Calculated properties

According to B2GP-PLYP-D3(BJ)//ωB97X-D3(BJ), the gas-phase dissociative ionization e⁻ + InCl(NMe2)2 → InCl(NMe2) + NMe2⁺ + 2 e⁻ (remark: not checked against measurements; a ground state's spin is unsure; the ion is taken intact, though it has a lower isomer) has a thermochemical threshold at 0 K of 11.01 eV.
According to HSE06 ΔSCF on r2SCAN geometries, an O atom (neighbours Zn at 1.83 Å (which has 3 O), Ga at 1.88 Å (5 O), Zn at 2.15 Å (5 O), In at 2.33 Å (6 O); 2.44 Å from the defect) at an O vacancy holding one H (charge -1; as H on metal; the missing O was bonded to 1 Ga and 3 Zn; nearest metals Zn at 1.7 Å, Zn at 1.8 Å, Zn at 2.3 Å, Ga at 2.8 Å and In at 3.5 Å) in amorphous In-Ga-Zn oxide (In:Ga:Zn = 1:2:1) (remark: not checked against measurements; a learned potential made the glass; metals trap two of the electrons, and in HSE06 such forms are almost never as stable as charge +1; without the cell's charged background, about 0.2 eV higher per unit of positive charge) has an O 1s XPS binding energy shift vs. the mean over O atoms in the defect-free film of -0.02 eV.
According to DFT-LDA, the anatase polymorph of TiO₂ with 1 O-site vacancy and substitution of 2 Ti by In per 8 formula units (lowest-energy configuration found, zero stress) (remark: the same calculation in r2SCAN+rVV10 missed its lab check; the anatase cell is probably only metastable; the anatase cell is partly reconstructed; these methods wrongly put other TiO2 phases below rutile) has a ΔE_tot w.r.t. the rutile-type phase of -1.1 meV per formula unit.
According to rev-vdW-DF2, *SiClCH₃ → *SiCH₃ + *Cl on t-MoSi₂(112) (tetragonal phase, Si-terminated) (remark: not checked against measurements; the surface itself rearranges) has a ΔE of reaction with adsorbates at infinite separation of -0.30 eV.
According to LAK on r2SCAN geometries, an O atom (bonded to 3 In and 1 Ga; 3.69 Å from the defect) at an O vacancy (charge 0; the missing O was bonded to 2 In and 1 Ga; nearest metals In at 1.7 Å, In at 1.8 Å, Ga at 2.2 Å, In at 3.6 Å and Zn at 3.8 Å) in a-InGaZnO (In:Ga:Zn = 10:1:1) (remark: such values missed their lab check; a learned potential made the glass; it may ionize in a larger cell) has a ¹⁷O QCC (C_Q) of -1.82 MHz.
At the harmonic transition-state theory on rev-vdW-DF2 level, the dissociation of Ta(CH₃O)₃(NH)* into Ta(CH₃O)₃N* and H* on N-terminated ε-TaN(101̄1) (remark: this method missed its lab check on barriers) shows a log10 of the rate constant of the forward reaction in s⁻¹ at 200 °C of 7.1, a log10 of the rate constant of the forward reaction in s⁻¹ at 300 °C of 8.2, a log10 of the rate constant of the forward reaction in s⁻¹ at 400 °C of 9.0 and a base-10 logarithm of the per-site reverse rate constant in s⁻¹ at 300 °C and unit coverages of -1.3.
At the PBE0-D3(BJ) on r2SCAN+rVV10 geometries level, one CO2 molecule in C₉₆H₅₄ model of a-C:H at 36 at% H (one amorphous cell, at the diffusion path's bottleneck, nearest atom 1.74 Å from its center in the gas-free matrix, minimum penetrant–matrix distance C–H 1.78 Å) (remark: not checked against measurements; the glass is a bond-switching model; for the intact gas, which may also react with the glass) shows an Ea for permeation (highest transition state on the easiest route through the glass vs. the free gas) of 2.18 eV and a bottleneck energy of the easiest diffusion path through the glass, relative to the most stable site of 2.54 eV.
At the harmonic transition-state theory on rev-vdW-DF2 level, the elementary step CHCNH* + * → CNH* + CH* on Rh(111) (remark: this method missed its lab check on barriers) shows a log10 of the rate constant of the forward reaction in s⁻¹ at 200 °C of 5.8, a log10 of the rate constant of the forward reaction in s⁻¹ at 300 °C of 7.1, a log10 of the rate constant of the forward reaction in s⁻¹ at 400 °C of 8.1 and a base-10 logarithm of the per-site reverse rate constant in s⁻¹ at 300 °C and unit coverages of 0.9.
According to r2SCAN meta-GGA, P1 Pt5 Tl1 (space group P4/mmm) (DFT-r2SCAN optimised crystal structure) has a Fermi velocity averaged over the Fermi surface of 6.77 ×10⁵ m/s.
According to PBE0-D3(BJ)/SMD//B3LYP-D4 with no outer waters, the aqueous conversion of [Ta(O2)(OH)3(H2O)2] (distorted pentagonal bipyramidal, singlet, ligand bound by 2 O) to [Ta(O2)(OH)3(H2O)] (octahedral, singlet, ligand bound by 2 O) (balanced by liquid water; ligand, in any protonation state: peroxide) (remark: not checked against measurements) has a ΔG⦵ at 25 °C of 6.0 kJ/mol.
According to ωB97M-V/SMD//B3LYP-D4, the aqueous cleavage of the Y-O bond of Y(OH)F(H2O)-OY(OH)2(H2O) (a cluster model of Y2O3) by HCl (3 further explicit waters, etchant at 1 mol/L, its parts already together, a path on which the metal first binds the new group) (remark: this method missed its lab check; includes the metal's uptake of water; the metal may hold too few waters; forms with a further bridge, which can be much lower, were left out) has an electronic energy of the reactant complex relative to the isolated reactants of -197.2 kJ/mol, an electronic energy change from the separated reactants to the first transition state (forming the Y-Cl bond) of -187.6 kJ/mol, an electronic energy of the intermediate (bond intact, new non-water ligand on the metal) relative to separated reactants of -211.8 kJ/mol, a ΔE(TS2, Y–O cleavage) relative to separated reactants of -170.5 kJ/mol and an electronic energy of the post-reactive complex measured from the reactants at infinite separation of -175.8 kJ/mol.
At the r2SCAN+SOC level, Ta3Ni2Si (space group Fd-3m) (r2SCAN structure) shows a resistivity–mean free path product, constant-λ approximation of 39.1 ×10⁻¹⁶ Ω m².